Calculated properties

Calculations on a surface O atom (bonded to 3 Hf; 3.1 Å below the adsorbate-free surface's top heavy atom) beside intact adsorbed Si(OEt)4 on monoclinic HfO2(-111) fluorinated to 18.3 F atoms/nm² (θ = 0.76 nm⁻²) with HSE06 ΔSCF on r2SCAN+rVV10 geometries (remark: its lab check passed, but had no case like this; the surface is metastable, as it has a lower form; a bond of the surface opens) yield an O 1s core ionization energy (relative to the vacuum level of the surface with no adsorbate, calibrated using one experimental peak) of 537.91 eV and an O 1s core-level shift with respect to the substrate line of -0.04 eV.
Calculations on a surface O atom (bonded to H and Al, and to Hf of the adsorbate; level with the adsorbate-free surface's top heavy atom) beside intact adsorbed Hf(OiPr)4 on a-Al2O3 functionalized with OH at 7.2 groups/nm² (θ = 0.45 nm⁻²) with HSE06 ΔSCF on r2SCAN+rVV10 geometries (remark: its lab check passed, but had no case like this; one small patch, and a learned potential made the glass; the surface is metastable, as it has a lower form) yield an O 1s core ionization energy (relative to the vacuum level of the surface with no adsorbate, calibrated using one experimental peak) of 537.07 eV and an O 1s core-level shift with respect to the substrate line of 1.08 eV.
With HSE06 ΔSCF on r2SCAN+rVV10 geometries, we obtain for an O atom (in Cl3HMoO2; bonded to H, O and Mo; donating an H bond to O) of the adsorbed product of the step O-MoCl4* + H2O2 → O-MoCl3(OOH)* + HCl (earlier: MoCl5 binds at O-H and loses Cl as HCl) on α-cristobalite SiO2(101) with 4.9 single silanols per nm² (coverage 0.61 per nm²) (remark: its lab check passed, but had no case like this; the product may have lower forms; less sure, as electrons probably drifted into a level that the hole pulls down) an O 1s core ionization energy (relative to the vacuum level of the surface with no adsorbate, calibrated using one experimental peak) of 540.34 eV and an O 1s core-level shift with respect to the substrate line of 2.39 eV.